DFT results

Bi2 Se1 Te2, 2D sheet; PBEsol (remark: doubtful); IP 5.87 eV
Bi3SbTe6, sheet, -2.4% uniaxial strain along a shortest lattice vector; revPBE+D3(BJ); IP 4.98 eV
S1 Se7 Zr4, 2D sheet; PBEsol; IP 6.40 eV
hafnium diselenide, 2D sheet; HSE06@PBE; IP 5.87 eV
Pt1 Se4 Zr1, 2D sheet; PBE; IP 5.17 eV
S8 Sn3 Ti1, 2D sheet; rSCAN; IP 6.88 eV
BiInSTe2, sheet; LDA (remark: doubtful); IP 5.60 eV
GeSe, sheet; PBEsol; IP 4.30 eV
Bi1 S6 Sb3, 2D sheet, isotropic in-plane strain of +1.6%; HSE06; IP 6.13 eV
CdCl2, sheet, +3% uniaxial strain in its plane, at right angles to a shortest lattice vector; revTPSS; IP 8.07 eV
HfNI, sheet, -2% biaxial strain in its plane; PBEsol; IP 4.72 eV
Pt1 Se4 Sn1, 2D sheet, isotropic in-plane strain of -3%; PBEsol; IP 5.31 eV
bismuth(III) sulfide, 2D sheet, isotropic in-plane strain of +2%; LDA; IP 6.57 eV
WS2, sheet, on the lattice of WSe2; LAK; IP 5.60 eV
Br1 Li1 O4, 2D sheet; PBEsol; IP 8.30 eV
Mo1 Te4 W1, 2D sheet, isotropic in-plane strain of -1.2%; revTPSS; IP 4.80 eV
Bi1 Sb3 Se4 Te2, 2D sheet, isotropic in-plane strain of +0.8%; PBE; IP 5.64 eV
H2 Mg1 O2, 2D sheet; PBE; IP 4.52 eV
Hf1 Se6 Ti2, 2D sheet; HSEsol (remark: doubtful: the step to a band edge, which was taken from another method's bands, may not hold here); IP 5.38 eV
Hf1 S1 Se1, 2D sheet, uniaxial Δa/a$_{0}$ = +1.6%, with a the shortest lattice vector; HSE06@PBE; IP 6.12 eV
ScSbSe2Te, sheet; HSE06 (remark: doubtful); IP 5.40 eV
Ga1 In1 S2, 2D sheet; revTPSS (remark: doubtful); IP 6.28 eV
Ge2 S1 Se1, 2D sheet; HSE06@PBE (remark: doubtful: the step to a band edge, which was taken from another method's bands, may not hold here); IP 4.44 eV
platinum ditelluride, 2D sheet; PW91; IP 4.67 eV